Simulation summary

According to DFT (PBEsol), HfSiO$_{4}$ (P$\bar{3}$m1) (external pressure of 0.5 GPa) has a m$_{e}$* of 0.94 m_0.

At the DFT (PBEsol) level, La2S2Se (P-3m1) shows a m$_{e}$* of 0.77 m_0.

At the DFT (r2SCAN) level, HfZr$_{2}$TiO$_{8}$ (C222) (-3% [100] uniaxial strain) shows a m$_{e}$* of 0.96 m_0.

At the DFT (PBEsol) level, Bi$_{3}$Se$_{4}$Br (C2/m) shows a m$_{e}$* of 0.39 m_0.